Simulation summary

r²SCAN+rVV10 run on Au (gold) (space group Fm-3m) finished: crystal binding energy relative to isolated atoms = 3.82 eV per atom [observed: cohesive energy 90 kcal/mol (298 K, heat of sublimation at 25 C)]